Simulation summary

| Compound | Symmetry | System | lab value | Theory | Remark | Calculated Eg [eV] |
|---|---|---|---|---|---|---|
| YFeB | P4/nmm | +2% biaxial strain in the (001) plane | - | MS1 | doubtful: it relaxed to a cell whose proportions differ from the given one's by over 8% | 0.00 |
| α-ThSi2-type LaSi2 | - | - | band gap = 0 eV (tetragonal, a metal, no gap) | r2SCAN+D3(BJ) | - | 0.00 |
| SrPb2SnTe3S | Pm | -1% uniaxial strain along [100] | - | B3LYP | - | 1.52 |
| Mo2IrCu2Pt3 | Pmm2 | - | - | HSE06 | - | 0.00 |
| Ti6PdSe2 | P-62m | - | - | HSEsol | - | 0.00 |
| CaAl2Te4 | I422 | - | - | LDA | - | 1.29 |
| Hf2ZrSnS8 | C2/m | - | - | rev-vdW-DF2 | - | 0.15 |
| C5H5NO | P41212 | at 6 GPa | - | DSH | - | 5.63 |
| Hf3SnO8 | Cmmm | - | - | DD-r2SCANH | - | 4.42 |
| La2MoWN6 | R3 | on the lattice of Lu2MoWN6 | - | DD-r2SCANH | - | 1.54 |
| HfTi4MoSi4 | P4/m | -1.2% uniaxial strain along [110] | - | OFR2 | - | 0.00 |
| CaPt2Au4 | I4/mmm | +1.2% uniaxial strain along [110] | - | PBEsol | - | 0.00 |
| Hf3V4N7 | C2/m | on the lattice of Hf3Nb4N7 | - | PBEsol+DMFT | - | 0.00 |
| LuZrN2 | P4/mmm | - | - | LDA | - | 0.00 |
| CaCdOS | P63mc | on the lattice of CaZnOS | - | HSE06 | - | 3.29 |
| TaCoAgAl | F-43m | - | - | r2SCAN | - | 0.00 |
| NbTiSnS6 | P3m1 | - | - | HSE06 | - | 0.00 |
| Y3Zn2Ga | P-3m1 | +2.4% biaxial strain in the (0001) plane | - | HSEsol | - | 0.00 |
| Zr2Pt2Se5Te3 | P3m1 | +2.4% biaxial strain in the (0001) plane, other dimensions held | - | TASK | - | 0.00 |
| C10H6Cl2N2S2 | P-1 | - | - | HSE06+D3(BJ) | - | 3.25 |
| Cs2MoCl4IBr | I4mm | - | - | r2SCAN | - | 0.00 |
| Co6InO8 | Fm-3m | - | - | PBEsol | - | 0.00 |
| Mn2PbAl | P4/mmm | - | - | PBEsol+DMFT | - | 0.00 |
| Ca2Ag2ZrSe4S | Cm | - | - | GW (G0W0@r2SCAN) | - | 1.17 |